Computed values

HF₂⁻-induced splitting of the Si–Si linkage in SiHF₂-SiH₃ (a molecular model of silicon) in water with NH₄⁺ present, 3 further explicit waters, etchant at 1 mol/L, its parts already together, associative path by LC-ωPBE-D3(BJ)/SMD//B3LYP-D4 (remark: this method missed its lab check) => Gibbs energy of the third intermediate relative to the separated reactants (with the bond broken and a new group on the center, 25 °C) 56.9 kJ/mol, Gibbs energy of the product complex relative to the separated reactants (25 °C) -125.6 kJ/mol
SiF₃–OSi(OH)₃ + H2O (aqueous Si–O cleavage, SiO₂ cluster model), 2 further explicit waters, in pure water, associative path by LC-ωPBE-D3(BJ)/SMD//B3LYP-D4 (remark: this method missed its lab check) => Gibbs energy of the third intermediate relative to the separated reactants (adduct, 25 °C) 25.3 kJ/mol, Gibbs energy of the fourth transition state relative to the separated reactants (Si-O breaks, 25 °C) 38.3 kJ/mol, Gibbs energy of the product complex relative to the separated reactants (25 °C) 20.9 kJ/mol